Computed values

## Si vacancy with 2 extra H atoms near the SiO2/strained-Si0.75Ge0.25(001) interface, strained to Si, z = 3.5 Å into Si0.75Ge0.25, with z = 0 at interface 1
HSE06 results
remark: one site in one model; shallow levels aren't counted
energetically favoured charge state with EF at the top of the Si0.75Ge0.25 valence band: 0.00 e
q(EF = E_CBM), Si0.75Ge0.25: -1 e